HgZn3S3Te in Cm, neutral S vacancy (site 3 of 3), 32-atom cell, from the pure elements
functional: r2SCAN
formation energy: 3.54 eV